Calculated properties

- IrGe₂ (C2/m, no. 12), V_Ge⁰ (site 3 of 3), 36-atom cell, Ge-rich: rev-vdW-DF2 (remark: doubtful: it includes the strain energy of another functional's geometry) energy of formation 1.89 eV